DFT results

PET-OMat-S (machine-learned potential) predicts that the (110) surface of RuCo4Ni3 [Pmm2] (4.1 Å film) has a surface energy σ of 2.01 J/m².
GGA-PBEsol predicts that GaRh₆Sc₅ [No. 71] has a Debye temperature derived from elastic moduli of 387.2 K.
GGA-PBEsol gives the MnNaRb₂H₆(11-20) surface [No. 164] (slab thickness = 8.9 Å) a surface energy σ of 0.25 J/m².
mBEEF predicts that ScMg₅Ca₄ [No. 123] (remark: doubtful: it includes the strain energy of another functional's geometry) has a formation energy from the elements of -0.05 eV/atom.
OFR2 predicts that the neutral Asᵢ defect in As [No. 164] (36-atom host supercell, chemical potentials taken from the elemental phases) (remark: doubtful: it includes the strain energy of another functional's geometry) has a formation enthalpy of 1.75 eV.
HSE predicts that the Mo_{Mn} defect in AlMn [No. 221] (1 out of 16) has an average DOS within approximately ±0.4 eV of the Fermi level of 0.381 states/eV per atom, a spin polarization near the Fermi level of -43.80 %, a total spin magnetic moment of the cell of 56.05 μB and a maximum spin magnetic moment on a single atom of 3.919 μB.
HSE predicts that the Ga₂CuBa(001) surface [No. 63] (slab thickness = 10.6 Å) (remark: doubtful: it includes the strain energy of another functional's geometry) has a surface energy σ of 0.84 J/m².
DFT-LDA predicts that CrHfS₂Te₂ [No. 10] has a maximum spin magnetic moment on a single atom of 2.395 μB.